Computed values

When Sb2SSeTe [R3m] is calculated with PBE+D3(BJ), the heat of formation is -0.2 eV atom⁻¹.
We ran DFT (r2SCAN) on GeSb2Se2Te2 [Imm2] and found that its volume is 30 Å3/atom.
When MoB4 [Pnnm] (on the lattice of CrB4) is calculated with DFT (r2SCAN), the average nearest-neighbor distance ⟨d_NN⟩ is 1.755 angstrom and the average Mo-site bond length (12 nearest neighbors) is 2.180 angstrom.
We ran DFT (PBEsol) on Ni8GeSi7 [Pm] (+4.5% uniaxial strain along [100]) and found that its volume is 12 Å3/atom.